DFT results

When polar orthorhombic (Pca21) HfO2 with uncompensated vacancies on 3.12% of the O sites (clamped to the polar phase's (111) plane at -2% biaxial strain, in its own lowest orientation, Hf32O62 cell) is calculated with r²SCAN (remark: not checked against measurements), the energy relative to the polar orthorhombic Pca2_1 film is -0.4 meV per formula unit. When a substitutional Co dopant in Si (charge 0, spin 1/2, about C3v symmetry, nucleus: Si with 4 Si at 2.36 to 2.38 Å, 5.92 Å from the atom with the most spin, mean of 6 alike) is calculated with r2SCAN on HSE06 geometries (remark: not fully relaxed; may be spin-contaminated; the isotropic part lacks core polarization), the isotropic hyperfine constant a(²⁹Si) is 3.47 MHz and the anisotropic ²⁹Si hyperfine constant b (A∥ = a + 2b) is 1.32 MHz.